First-principles data

AlNbO4 in Cmmm, -1% biaxial strain in the (100) plane; MACE-MPA-0+D3(BJ) (machine-learned potential); atomic volume: 10.3 Å³/atom
cubic Co4 Fe1 Ti3 in Im-3m, #229; PBEsol; formation energy per atom: -0.29 eV/atom
trigonal Ca1 F6 W1 in P312, #149; PBEsol; computed E<sub>g</sub>: 0.00 eV
tetragonal Cs1 Li1 Se1 in P4<sub>2</sub>/mmc, #131; mBEEF; m<sub>e</sub>*: 0.39 m0